Computed values

Within rev-vdW-DF2, SiHI2* on mixed Ru/Si-terminated RuSi(110) (CsCl structure) is found to have a shortest bond from adsorbate I to surface Ru of 2.82 Å, a shortest bond from adsorbate Si to surface Ru of 2.32 Å, a longest I-Si bond length within the adsorbate of 2.71 Å and a Si-H bond length within the adsorbate of 1.50 Å.